Simulation summary

compound & symmetry & case & method & ΔHf [eV/atom] \\
\hline
Sc₂WO₆ & No. 150 & - & r2SCANh & -3.21 \\
ScNiAl₂ & No. 63 & - & r²SCAN & -0.69 \\
Tl₁₂Ti₅O₁₆ & No. 197 & - & r²SCAN & -1.78 \\
Ti3Sn & Cmcm & - & r²SCAN & -0.34 \\
AlTeI & No. 62 & - & r2SCAN+rVV10 & -0.63 \\
TlInN & No. 164 & no spin & r²SCAN & 0.21 \\
SbAs (antimony arsenide) & No. 186 & - & r²SCAN & 0.01 \\
As2Te & R-3 & - & HSE06+D3 & 0.19 \\